{"compound": "rhombohedral NiPd₃Sb₈", "space_group": "R3̄", "method": "r²SCAN", "permittivity at 633 nm (ε1)": -2.1, "permittivity at 633 nm (ε2)": 40}
{"compound": "monoclinic C₁₈H₈Cl₄O₂", "space_group": "C2/c", "method": "r2SCAN+rVV10 shifted to the HSE06 gap", "onset of direct absorption at 1 per μm [eV]": 4.00, "calculated onset above band gap [eV]": 0.29, "onset of direct absorption at 10 per μm [eV]": 4.55, "direct absorption at 589 nm [per μm]": 0.00, "efficiency of an ideal solar cell 0.5 μm thick by direct absorption [%]": 0.0}
{"compound": "Nb4C3P", "space_group": "P63/mmc", "method": "r²SCAN", "electrons per atom (filled shells, Nb 4d)": 4.0, "electrons per atom (filled shells, C 2p)": 3.2, "band centre from the Fermi level (filled shells, C 2p) [eV]": -4.61, "electrons per atom (filled shells, P 3p)": 3.6, "band centre from the Fermi level (filled shells, P 3p) [eV]": -4.35}
{"compound": "cubic MgScZn₂", "space_group": "Fm3̄m", "method": "r²SCAN", "elastic constant (C11) [GPa]": 110, "elastic constant (C12) [GPa]": 55.1, "elastic constant (C44) [GPa]": 73.3}
{"compound": "triclinic C₁₁H₁₀BrF₃N₂O₃S", "space_group": "P1̄", "method": "r2SCAN+rVV10", "formation energy [eV/atom]": -0.40}
{"compound": "Heusler Ir2MnAl", "space_group": "Fm-3m", "method": "r²SCAN", "volume [Å³/atom]": 13.7}
{"compound": "orthorhombic AsNZr₃", "space_group": "Cmcm", "method": "r²SCAN", "permittivity at 633 nm (ε1)": -1.5, "permittivity at 633 nm (ε2)": 21}
{"compound": "monoclinic LaNiSi", "space_group": "P2₁/c", "method": "r²SCAN", "absorption of a small sphere in water (400 to 700 nm) [μm²/μm³]": 17, "absorption of a small sphere in water (700 to 1350 nm) [μm²/μm³]": 5.9}
{"compound": "monoclinic O₈Pt₃Sr₂", "space_group": "C2/m", "method": "r²SCAN", "electron mass (along b) [m_e]": 1.3, "electron mass (at 6° from [10−1]) [m_e]": 2.9, "electron mass (at 26° from the normal to the ab plane) [m_e]": 5.7}
{"compound": "double perovskite AlCa₂NbO₆", "method": "r²SCAN", "shear modulus [GPa]": 111, "Young's modulus [GPa]": 277, "Poisson ratio": 0.26, "density [g/cm³]": 4.44, "hydrostatic bulk modulus [GPa]": 189, "universal anisotropy index": 0.06}
{"compound": "tetragonal Ga₃La₂Rh₄Y", "space_group": "P4̄m2", "method": "r²SCAN", "remark": "elastically unstable", "density [g/cm³]": 8.13}
{"compound": "CaRu2Si2", "space_group": "Fddd", "method": "r²SCAN", "states at the Fermi level [per eV per atom]": 0.19}
{"compound": "orthorhombic B₃HfNb", "space_group": "Cmcm", "method": "r²SCAN", "bulk modulus [GPa]": 265}
{"compound": "orthorhombic CoPtV", "space_group": "Cmcm", "method": "r²SCAN", "formation energy [eV/atom]": -0.34}
{"compound": "InIrSe3", "space_group": "R-3", "method": "r²SCAN", "electron density of states mass [m_e]": 1.4, "effective density of conduction states at 300 K [per cm³]": 4.1e+19, "distance to the next conduction band [eV]": 0.45, "hole mass [m_e]": 1.1, "hole density of states mass [m_e]": 4.2, "effective density of valence states at 300 K [per cm³]": 2.2e+20}
{"compound": "orthorhombic MgMoN₄Sr₂", "space_group": "Pmmn", "method": "r²SCAN", "remark": "elastically unstable", "elastic constant (C11) [GPa]": 184, "elastic constant (C12) [GPa]": 43.9, "elastic constant (C13) [GPa]": 46.4, "elastic constant (C22) [GPa]": 167, "elastic constant (C23) [GPa]": 75.8, "elastic constant (C33) [GPa]": 186}